DFT results

With r2SCAN, we obtain for tetragonal InRhBaGe [P4/nmm] a 5p orbital population per Ba atom (occupied states) of 6.0, a centroid of the occupied Ba 5p PDOS (EF = 0) of -14.12 eV, a 4d orbital population per Rh atom (occupied states) of 8.4, a centroid of the occupied Rh 4d PDOS (EF = 0) of -2.87 eV, a 5s orbital population per In atom (occupied states) of 1.3 and a centroid of the occupied In 5s PDOS (EF = 0) of -5.19 eV. With r2SCAN+rVV10, we obtain for monoclinic C8H22N2O7 [P2_1] a 2p orbital population per C atom (occupied states) of 2.7, an occupied C 2p band centre relative to the VBM of -4.48 eV, a 1s orbital population per H atom (occupied states) of 0.6, an occupied H 1s band centre relative to the VBM of -5.41 eV, a 2p orbital population per O atom (occupied states) of 4.9 and an occupied O 2p band centre relative to the VBM of -3.12 eV. With r2SCAN, we obtain for tetragonal Au4Cr [I4/m] a 3d orbital population per Cr atom (occupied states) of 5.0, a centroid of the occupied Cr 3d PDOS (EF = 0) of -1.59 eV, a 5d orbital population per Au atom (occupied states) of 9.7 and a centroid of the occupied Au 5d PDOS (EF = 0) of -4.58 eV. Calculations on orthorhombic Pd3Y2P [Fmmm] with r2SCAN yield a 4d orbital population per Y atom (occupied states) of 1.9, a centroid of the occupied Y 4d PDOS (EF = 0) of -2.67 eV, a 4d orbital population per Pd atom (occupied states) of 9.3, a centroid of the occupied Pd 4d PDOS (EF = 0) of -3.28 eV, a 3p orbital population per P atom (occupied states) of 3.8 and a centroid of the occupied P 3p PDOS (EF = 0) of -3.71 eV. With r2SCAN+rVV10, we obtain for C35H27N3O2 [C2] a 2p orbital population per C atom (occupied states) of 2.8, an occupied C 2p band centre relative to the VBM of -4.27 eV, a 1s orbital population per H atom (occupied states) of 0.7, an occupied H 1s band centre relative to the VBM of -5.16 eV, a 2p orbital population per O atom (occupied states) of 4.3 and an occupied O 2p band centre relative to the VBM of -4.44 eV. Calculations on tetragonal Pd7HfSb2 [I4/mmm] with r2SCAN yield a 5d orbital population per Hf atom (occupied states) of 2.7, a centroid of the occupied Hf 5d PDOS (EF = 0) of -3.65 eV, a 4d orbital population per Pd atom (occupied states) of 9.3, a centroid of the occupied Pd 4d PDOS (EF = 0) of -3.59 eV, a 5s orbital population per Sb atom (occupied states) of 1.6 and a centroid of the occupied Sb 5s PDOS (EF = 0) of -10.31 eV. With r2SCAN, we obtain for rhombohedral Sn5Ni5NbZr4 [R3m] a 5s orbital population per Sn atom (occupied states) of 1.3, a centroid of the occupied Sn 5s PDOS (EF = 0) of -8.57 eV, a 5p orbital population per Sn atom (occupied states) of 3.1 and a centroid of the occupied Sn 5p PDOS (EF = 0) of -3.39 eV. Calculations on tetragonal Ta2La2SrN6 [I4/mmm] with r2SCAN yield a 5d orbital population per La atom (occupied states) of 1.3, an occupied La 5d band centre relative to the VBM of -3.13 eV, a 4f orbital population per La atom (occupied states) of 0.2, an occupied La 4f band centre relative to the VBM of -2.29 eV, a 5d orbital population per Ta atom (occupied states) of 2.7 and an occupied Ta 5d band centre relative to the VBM of -3.93 eV.